Calculated properties

Compound, System, Functional, Remark, Result
gas-phase dissociative ionization e⁻ + Re(OMe) → Re⁺ + OCH3 + 2 e⁻, -, ωB97M-V//ωB97X-D3(BJ), not checked against measurements, thermochemical onset at 0 K 10.71 eV
"Si0.5Ge0.5(100)-(2×1), with one H on each dimer atom", "O atom (in C2H5O2; bonded to C, and to Si of the surface) of reacted acetic acid (turned into C2H5O2 (with H from the slab, on Si)), coverage 0.82 per nm²", HSE06 ΔSCF on r2SCAN+rVV10 geometries, not checked against measurements; one random arrangement of the alloy; other products may be lower, O 1s BE shift (reference: O attached to C in AcOH vapor) -1.84 eV